DFT results

- amorphous In-Ga-Zn oxide (In:Ga:Zn = 5:1:6), O atom (bonded to 2 In and 2 Zn; 3.25 Å from the defect) at an O vacancy (charge 0; the missing O was bonded to 1 In, 1 Ga and 2 Zn; nearest metals Ga at 1.4 Å, Zn at 1.6 Å, Zn at 1.7 Å, In at 2.7 Å and Zn at 3.3 Å): LAK on r²SCAN geometries (remark: such values missed their lab check; a learned potential made the glass) ¹⁷O QCC (C_Q) 3.34 MHz
- amorphous In-Ga oxide (In:Ga = 2:1), O atom (bonded to 1 In and 2 Ga; 3.91 Å from the defect) at interstitial H (charge -1; as H on metal; nearest metals Ga at 1.6 Å, In at 2.1 Å, In at 2.6 Å, In at 3.2 Å and In at 3.5 Å): r2SCAN (remark: such values missed their lab check; a learned potential made the glass; usually not the lowest form at this charge) ¹⁷O QCC (C_Q) 3.72 MHz, EFG tensor asymmetry 0.35
- amorphous InGaZnO_x (In/Ga/Zn molar ratio 1/3/2), O atom (bonded to 1 In, 2 Ga and 1 Zn; 2.69 Å from the defect) at an O vacancy holding one H (charge +1; as H on metal; the missing O was bonded to 1 Ga and 3 Zn; nearest metals Zn at 1.9 Å, Zn at 1.9 Å, Ga at 2.4 Å, Zn at 3.0 Å and Ga at 3.4 Å): HSE06 on r²SCAN geometries (remark: such values missed their lab check; a learned potential made the glass; the sign means little, as η is near 1) ¹⁷O QCC (C_Q) 3.01 MHz
- amorphous InGaZnO_x (In/Ga/Zn molar ratio 2/3/1), O atom (bonded to 1 In and 2 Ga at 1.82 to 2.27 Å), quenched, defect-free, sample ID 6: r²SCAN with semicore states (remark: such values missed their lab check; a learned potential made the glass) ¹⁷O QCC (C_Q) -4.26 MHz
- Ga-Zn-O in the amorphous phase (Ga:Zn at. ratio 5:1), O atom (bonded to 2 Ga and 1 Zn at 1.82 to 1.88 Å), quenched, defect-free, sample ID 7: LAK on r²SCAN geometries (remark: such values missed their lab check; a learned potential made the glass) ¹⁷O QCC (C_Q) 5.61 MHz
- In-Zn-O in the amorphous phase (In:Zn at. ratio 5:1), O atom (bonded to 3 In and 1 Zn; to 2 In and 2 Zn without the defect; 3.41 Å from the defect) at interstitial H (charge -1; as a hydroxyl; nearest metals Zn at 2.3 Å, Zn at 2.6 Å, In at 2.7 Å, In at 2.7 Å and In at 3.0 Å): HSE06 on r²SCAN geometries (remark: such values missed their lab check; a learned potential made the glass; it may ionize in a larger cell; metals trap two of the electrons, and in HSE06 such forms are almost never as stable as charge +1; includes a lasting rearrangement of the glass) ¹⁷O QCC (C_Q) 3.77 MHz
- amorphous InGaZnO_x (In/Ga/Zn molar ratio 2/1/3), O atom (bonded to 1 In and 3 Zn; 2.16 Å from the defect) at an O vacancy with one H 2.6 Å away (charge -1; as H on metal; the missing O was bonded to 3 In and 1 Zn; the metals nearest to the vacant site are In at 1.8 Å, Zn at 2.3 Å, In at 2.3 Å, In at 2.6 Å and Zn at 2.8 Å): HSE06 on r²SCAN geometries (remark: such values missed their lab check; a learned potential made the glass; it may ionize in a larger cell; metals trap two of the electrons, and in HSE06 such forms are almost never as stable as charge +1) ¹⁷O QCC (C_Q) 1.82 MHz
- In-Zn-O in the amorphous phase (In:Zn at. ratio 2:1), O atom (bonded to 2 In and 1 Zn; to 3 In and 1 Zn without the defect; 2.86 Å from the defect) at interstitial H (charge -1; as H on metal; nearest metals In at 1.8 Å, In at 1.9 Å, Zn at 2.9 Å, In at 3.0 Å and In at 3.2 Å): r2SCAN (remark: such values missed their lab check; a learned potential made the glass; usually not the lowest form at this charge) ¹⁷O QCC (C_Q) 3.66 MHz, EFG tensor asymmetry 0.72